DFT results

At the PBEsol level, ScAlN2 (space group P3m1, no. 156) (P = 10 GPa) shows a lowest zone-center optical phonon frequency (negative if imaginary) of 123.1 cm-1, an average lattice thermal conductivity at room temperature of 27.87 W/mK, a lattice thermal conductivity κ_⊥ (normal to c) at room temperature of 20.85 W/mK, a κ_ph ∥ c at room temperature of 41.90 W/mK and a mean phonon thermal conductivity κ_ph at room temperature, excluding phonon-isotope scattering of 27.88 W/mK.